Computed values

Y2ZrP3(100) (I4/mmm), 7.7 Å thick layer | LDA | DOS near E_F (about ±0.2 eV): 0.365 states/eV per atom
Sc2HfPd3Ge3 (Amm2), neutral germanium antisite on the scandium site (Ge_{Sc}), supercell of 36 atoms | HISS | DOS near E_F (about ±0.4 eV): 0.344 states/eV per atom
CoAl6Ge2(10-10) (P-62m), 5.7 Å thick layer | r2SCAN | DOS near E_F (about ±0.2 eV): 0.410 states/eV per atom
BaRh2In9 (P6/mmm), Hg substituting for In (10-fold site), 1 in 18 | MS-B86bl (remark: doubtful: it includes the strain energy of another functional's geometry) | substitutional energy: 0.0 eV
ZnHfN2 (P3m1), (11-20) surface, 9.7 Å film | r2SCAN | E_vac − E_VBM: 4.5 eV
Ti4V9 (R-3m) | HSE06 | DOS near E_F (about ±0.4 eV): 1.203 states/eV per atom
MgCd2HgTe4 (I-42m), aluminum substituting for mercury (Al_{Hg}), substituted fraction x = 1/4 | PET-OMat-S (machine-learned potential) | substitutional energy: -0.3 eV
SrRu2GeP (I4mm), calcium substituting for strontium (Ca_{Sr}), 11.1% Ca substitution | r2SCAN | a-axis lattice constant: 4.165 angstrom | lattice parameter c: 10.53 angstrom | average distance from the impurity site to the 22 nearest atoms: 3.487 angstrom | relative change in mean atomic volume: -1.109 %